## rhombohedral YNiAgZn (R3m)
r2SCAN results
formation energy per atom: -0.26 eV/atom

## cubic lead diselenide (Pa3̄), +1.2% equibiaxial strain in (111)
HSE06 results
lowest q = 0 optical phonon frequency ν_opt (minus sign if imaginary): 14.93 1/cm

## tetragonal CuAl₃P₂Se₂ (P4̄m2), +1% equibiaxial strain in (001)
PBEsol results
remark: without LO-TO splitting
ω_max(Γ): 437 1/cm

## Zn2GaAl2 (P2/m), on the lattice of Mg2GaAl2
vdW-DF-cx results
average DOS within approximately ±0.2 eV of the Fermi level: 0.401 states/eV per atom

## monoclinic ZnPt₂Si₂ (C2/m)
WC results
formation energy per atom: -0.52 eV/atom

## orthorhombic LaInAlSn (Pmmm)
PET-OMAD-S (machine-learned potential) results
lowest q = 0 optical phonon frequency ν_opt (minus sign if imaginary): 72.33 1/cm

## Ti2W (I4/mmm)
HSE06 results
average DOS within approximately ±0.2 eV of the Fermi level: 1.078 states/eV per atom
average Fermi velocity: 4.003 10⁵ m/s

## rhombohedral LaAuO₂ (R3̄m), +1.5% equibiaxial strain in (0001)
LDA results
ΔE vs. the undeformed cell: 3.867 meV atom⁻¹
⟨σ_∥⟩ (tension positive): 2.405 GPa

## hexagonal V₄InC₂Sb (P6̄m2)
r2SCAN results
formation energy per atom: -0.40 eV/atom

## rhombohedral Sn₂Hg₂ZnS₅ (R3m)
HLE17 results
remark: doubtful
effective mass of electrons: 1.07 mₑ

## InAl2GaN2Sb2 (Pm)
HISS results
calculated E_g: 0.00 eV

## BiSbTe5 (Cm)
evGW0@r2SCAN results
calculated E_g: 0.72 eV

## orthorhombic MoCo₂ (Cmcm)
r2SCAN results
lowest q = 0 optical phonon frequency ν_opt (minus sign if imaginary): 123.0 1/cm

## LiSnAs (R-3m)
SOGGA results
elastic modulus C44: 37.93 GPa
polycrystalline Poisson's ratio ν (Hill average): 0.243
longitudinal wave speed c_L in a polycrystal: 4.051 km s⁻¹
transverse wave speed c_T in a polycrystalline solid: 2.360 km s⁻¹
Debye temperature from elastic constants: 280.9 K

## Zr2N (P-3m1)
vdW-DF-cx results
calculated E_g: 0.00 eV

## rhombohedral ordered In₀.₅Al₀.₅As₀.₇₅Sb₀.₂₅ (R3m), +1% [11̄00] uniaxial strain
r2SCAN results
average transverse strain: -0.253 %